Simulation summary

CaPbHfTiO6 (Pm, no. 6) by MACE-MPA-0 (machine-learned potential) (remark: doubtful: the cell and its end members may not have kept one structure) → E_mix (ref. CaPbTi2O6 and CaPbHf2O6, both Pmm2) 9.910 meV/atom